Computed values

[HSE] CdZn3Be2S4Te2 (P1, triclinic): isotropic aggregate VS = 2.668 km s⁻¹, θD^el = 319.2 K
[SevenNet-0 (machine-learned potential)] Ga4Ni4SiGe (C2/m, monoclinic): isotropic aggregate VS = 2.034 km s⁻¹, θD^el = 285.7 K